Q: What does r2SCAN+rVV10 give for the removal of one surface atom as SiF(g) on F/Si(100), coverage 5.1 F nm⁻², adsorbed on the clean p(2×2) buckled-dimer reconstruction (in-plane supercell area: 1.18 nm2) (remark: not checked against measurements; an upper bound)?
A: The removal energy (at the easiest site found, with any ligands taken from the surface) is 5.96 eV.